Task: estimate the rev-vdW-DF2 result for CH<sub>2</sub>CHC* on Si/Ti-terminated Ti<sub>5</sub>Si<sub>3</sub>(0001) (remark: the program warned about an electronic state).
Answer: shortest bond from adsorbate C to surface Ti 2.00 Å, shortest bond from adsorbate C to surface Si 2.05 Å, longest C-C bond length within the adsorbate 1.42 Å and longest C-H bond length within the adsorbate 1.13 Å